DFT results

According to r²SCAN ΔSCF on r²SCAN+rVV10 geometries, a surface O atom (bonded to H and 2 Zn; donating an H bond to O; 0.1 Å above the adsorbate-free surface's top heavy atom) beside the adsorbed product of the step O-H* + Hf(NMe2)4 → O-Hf(NMe2)3* + HNMe2 on hydroxylated (0001) surface of wurtzite ZnO with 5.6 bridging OH groups per nm² (coverage 0.92 per nm²) (remark: its lab check passed, but had no case like this; the slab has an unscreened polarization field; the product may have lower forms) has a screening component of the substrate-referenced oxygen 1s binding-energy shift of 0.80 eV. According to PBEsol ΔSCF on HSE06 geometries, an O atom (bonded to 1 Si at 1.61 Å, 1 Zr at 2.07 Å and 1 Hf at 2.46 Å; 0.5 Å from the defect's centre; 0.1 Å into the orthorhombic Hf0.5Zr0.5O2 from the interface) at an O vacancy (charge +2; 0.3 Å into the orthorhombic Hf0.5Zr0.5O2 from the interface) in a stack of o-phase Hf0.5Zr0.5O2(100) on an amorphous SiO2 layer (remark: atoms' shifts narrowly missed their lab check; one small model of the interface; the alloy is an ordered stand-in; includes a wider rearrangement of the stack; atoms move off their sites; the defect has rebonded away from its first site) has an O 1s ΔBE, final-state part (with defect minus without, same atom) of 0.00 eV. At the r²SCAN ΔSCF level, an Al substitutional on Si next to an O vacancy defect in quartz (SiO2) in P3221 (charge +1, atom: O with 3 Si at 1.77 to 1.82 Å, 1.8 Å from the defect) (remark: such values missed their lab check) shows a final-state contribution to the O 1s core-level shift relative to the perfect crystal of -0.40 eV.